Formula  Symmetry  Case  Functional  Remark  Result
the reaction CH3CH2I* → CH2CH2I* + H* on Mo(110) precovered with 2.7 CH2CHCH2 per nm²  -  1.12 nm² cell  harmonic transition-state theory on rev-vdW-DF2  this method missed its lab check on clean surfaces' barriers; the barrier may be too high, as the path starts above the reactants' lowest state; the saddle is mainly another motion than the bond's breaking; further bonds break past the saddle  log10 of the rate constant of the forward reaction in s⁻¹ at 200 °C 9.2; log10 of the rate constant of the forward reaction in s⁻¹ at 300 °C 9.7; log10 of the rate constant of the forward reaction in s⁻¹ at 400 °C 10.1; log10 of the reverse rate constant in s⁻¹ at 300 °C, per site at unit coverages 10.3
Mo₂C  No. 60  hydrogen trapped by the carbon vacancy  RPBE on rescaled r2SCAN geometries  not checked against measurements  base-10 logarithm of the number of vacancies per host atom needed to bind half of the hydrogen atoms at 100 °C -8.2; base-10 logarithm of the number of vacancies per host atom needed to bind half of the hydrogen atoms at 400 °C -4.7; base-10 logarithm of the number of vacancies per host atom needed to bind half of the hydrogen atoms at 800 °C -3.0
Ta substituting for Al at the Σ3 (112)[11̄0] symmetric tilt grain boundary in CsCl-type NiAl  -  segregant areal density 1.24 nm^-2  PBEsol + Landauer transport  the same calculation in r2SCAN missed its lab check on pure metals' clean boundaries; may not be converged  ΔγGB (specific resistance change from the clean GB) 0.194 fΩ m²; specific resistance (resistance × area) 0.475 fΩ m²; mean electron reflectance 33.3 %; area-normalised Landauer conductance, G/A 0.7009 ×10¹⁵ S/m²
gas-phase dissociative electron attachment e⁻ + TiCpH2 → TiCpH⁻ + H  -  -  B2GP-PLYP-D3(BJ)//ωB97X-D3(BJ)  not checked against measurements; a ground state's spin is unsure  thermodynamic threshold (T = 0 K) 2.16 eV
adlayer of NiCp on Ni-terminated δ-Ni2Si(100) (axes b < a < c)  -  in-plane cell area 1.05 nm²  rev-vdW-DF2  not checked against measurements; lies above a mixture of thinner and denser layers in rev-vdW-DF2  average formation energy per adsorbate with respect to solid Ni, CH₄ gas and H₂ gas, 2.9 adsorbates/nm² 4.78 eV
hydrogenated amorphous SiC with 42 atomic percent hydrogen (simulated as Si₄₀C₄₄H₆₀)  -  reaction Si-Si + H2 → Si-H + H-Si of one molecule with one Si-Si bond, one site selected for a low-lying transition state, d(Si–Si) = 2.4 Å, attacked Si with 3 C and 1 Si neighbors, leaving Si with 3 C and 1 Si, ∠ at the latter = 96°, 101° and 118° from this bond  r2SCAN+rVV10  barely checked against measurements; the glass is a bond-switching model; other bonds change too; probably about 0.2 eV too low, to judge by coupled cluster on molecules; the highest of 2 saddles  ΔE‡ (relative to the separated gas molecule and glass) 1.97 eV; reaction barrier measured from the molecule's most stable state beside the bond 2.08 eV
metal-insulator-metal stack (amorphous HfO₂, TiN(001) electrodes, O excess of 5.2 atoms/nm²)  -  O atom (bonded to 1 Al at 1.90 Å, 1 Ti at 1.92 Å and 1 Hf at 2.09 Å; bonded to the added Al; 1.5 Å into the amorphous HfO2 from the electrode's outer plane) at Al on N's site (0.7 Å outside the electrode's outer plane) in a stack  LAK ΔSCF on r2SCAN geometries  atoms' shifts narrowly missed their lab check; one small model of the interface; the stack has a lower, rebuilt form; includes a wider rearrangement of the stack; atoms move off their sites; the oxide's binding energies are probably too high  binding energy of the oxygen 1s core level from the Fermi energy, calibrated using one experimental line 530.18 eV
a-SiO₂ slab with 4.1 surface OH per nm²  -  reaction [C5H9O2]* + Mo(CO)6 → [C5H9O2]Mo(CO)5* + CO at a full inhibitor layer of pivalic acid (bound by tBuCOOH + OH* → C5H9O2* + H2O; 2.8 per nm²), A = 1.45 nm² per cell  r2SCAN+rVV10  one patch of a glass that a learned potential made; the slab has a lower form  reacting Mo–O bond distance at the saddle point 2.77 Å; reacting Mo–C bond distance at the saddle point 2.94 Å
interstitial oxygen in low-density amorphous InGaZnO₄ (4.75 g/cm³)  -  at a site where it rests at charge 0 as a peroxide ion, with O bonded to Ga at 1.86 Å, and O bonded to Zn at 1.97 Å, In at 2.14 Å  HISS  a learned potential made the glass; not checked against measurements, and a related check on crystals missed; a single hole may be bound too weakly; one site in one model  effective Hubbard correlation energy U of the defect -0.85 eV
Cu(111) (clean surface)  -  reaction [C2H5O]* + Hf(MeCp)2Me(OMe) → Me* + [C2H5O]Hf(MeCp)2(OMe) (Hf(MeCp)2Me(OMe) = methoxo(methyl)bis(methylcyclopentadienyl)hafnium) at a full inhibitor layer of ethanol (bound by EtOH → C2H5O* + ½ H2; 4.7 per nm²), A = 1.48 nm² per cell  rev-vdW-DF2//r2SCAN+rVV10  not checked against measurements; an unconfirmed saddle  apparent barrier (transition state vs. separated reactants) 0.86 eV; activation barrier from the adsorbed state 1.40 eV
Zr₃Cu₄Ge₂  No. 189  r2SCAN-relaxed structure  HSE06  -  ρλ along the a axis at constant λ 33.7 ×10⁻¹⁶ Ω m²; ρλ along the c axis at constant λ 33.4 ×10⁻¹⁶ Ω m²; ρ0λ from the directionally averaged conductivity in the constant-mean-free-path approximation 33.6 ×10⁻¹⁶ Ω m²
aminated monoclinic HfO2(001), with 3.8 bridging NH2 and 3.8 bridging OH per nm²  -  Hf atom (in C6H18HfN3; bonded to 3 N, and to N and 2 O of the surface) of the adsorbed product of the step N-H* + Hf(NMe2)4 → N-Hf(NMe2)3* + HNMe2, coverage 0.95 per nm²  r2SCAN ΔSCF on r2SCAN+rVV10 geometries  not checked against measurements; the surface is metastable, as it has a lower form; the product may have lower forms; less sure for a transition metal in a compound  Hf 4f7/2 core-level binding energy shift relative to hafnium bonded to 4 nitrogen atoms in gas-phase tetrakis(dimethylamido)hafnium -0.33 eV; initial-state part of the Hf 4f7/2 shift (relative to Hf bonded to 4 N in gaseous Hf(NMe2)4) 0.63 eV; final-state (screening) part of the Hf 4f7/2 shift (relative to Hf bonded to 4 N in gaseous Hf(NMe2)4) -0.96 eV